At the PBEsol level, neutral iridium on the cobalt site (next to 4 Fe and 8 Ir) in intermetallic FeIr4Co3 (space group I4/mmm) (relative to the pure elements, supercell of 32 atoms) shows an E_form of 0.21 eV.
At the rMS-RPBEl level, neutral silicon on the gold site in V4AuSiC2 (space group P-6m2) (relative to the pure elements, supercell of 32 atoms) (remark: doubtful: it includes the strain energy of another functional's geometry) shows an E_form of -0.15 eV.
At the r2SCAN level, the (101) surface of intermetallic NbSn2 (space group I4/mcm) (8.6 Å thick film) shows a workfunction of 4.36 eV.
According to PBEsol, a hafnium atom occupying a vanadium lattice site (next to 4 Ti and 4 V) in intermetallic TiV2Ir (space group F-43m) (1 in every 16 substituted) has a substitution energy E_sub of 0.84 eV.
At the r2SCAN level, the manganese lithium cobalt silicide Mn8LiCo15Si8 (space group F-43m) shows a N(E) within ~0.4 eV of E_F of 0.361 states/eV per atom, a degree of spin polarisation around E_F of 59.24 % and a max. atomic spin moment m_s of 3.199 Bohr magnetons.
At the BEEF-vdW level, a niobium atom occupying a tantalum lattice site in a sheet of Hf2TaSSe5 (1 in every 5 substituted) (remark: doubtful: the cells may differ in a second way, such as a distortion that only some of them made, so their differences needn't come from the stated change) shows a N(E) within ~0.4 eV of E_F of 0.318 states/eV per atom.
According to r2SCAN, a carbon atom occupying a nitrogen lattice site (site 1 of 4) in gallium aluminum nitride GaAl2N3 (space group C2/m) (1 in every 18 substituted) has a substitution energy E_sub of 4.29 eV.
According to BEEF-vdW, a cobalt atom occupying an arsenic lattice site in Ag3AsO4 (space group P-43n) (1 in every 4 substituted) has a N(E) within ~0.4 eV of E_F of 0.396 states/eV per atom, a degree of spin polarisation around E_F of 15.50 %, a total magnetic moment per cell of 1.012 Bohr magnetons and a max. atomic spin moment m_s of 0.801 Bohr magnetons.
According to PBEsol, the (110) surface of intermetallic Fe4Ir (space group I4/m) (13.7 Å thick film) has a N(E) within ~0.2 eV of E_F of 1.052 states/eV per atom, a degree of spin polarisation around E_F of -5.54 % and a max. atomic spin moment m_s of 2.918 Bohr magnetons.
According to r2SCAN, the (100) surface of intermetallic Co4Ni8Cu (space group C2/m) (3.9 Å thick film) has a calculated energy band gap of 0.00 eV.
According to PBEsol, HgZn3STe3 (space group P3m1) has a Hill shear modulus of 19.47 GPa, an aggregate Young's modulus Y (VRH) of 51.75 GPa, an elastic stiffness constant C11 of 73.41 GPa, an elastic stiffness constant C12 of 38.31 GPa, an elastic stiffness constant C13 of 32.94 GPa and an elastic stiffness constant C33 of 101.0 GPa.
According to r²SCAN+SOC, neutral magnesium on the indium site in intermetallic Mg2NbIn (space group P4/mmm) (relative to the pure elements, supercell of 32 atoms) has an E_form of 0.90 eV.
According to optB86b-vdW+U, the barium calcium zinc phosphide BaCaZnP2 (space group Cmc21) has an electron effective mass m* of 0.32 m_e.
At the LDA level, the yttrium scandium aluminum oxide Y2ScAlO6 (space group P21/c) shows a calculated energy band gap of 4.44 eV.
According to HSE06, a ruthenium atom occupying a vanadium lattice site in trirutile Ta2VO6 (1 in every 4 substituted) (remark: not the ground state) has a calculated widest DOS gap near the Fermi level E_F of 1.547 eV, a calculated energy gap between occupied and unoccupied states of 1.547 eV, a total magnetic moment per cell of 9 Bohr magnetons and a max. atomic spin moment m_s of 2.338 Bohr magnetons.
At the HISS level, a (11-20) film of BaRhTeO6 (about 8 Å thick (on the ordered crystal's own axes), with Se for the outermost O) (remark: doubtful: this k-mesh is coarse for a metal) shows a workfunction of 5.80 eV.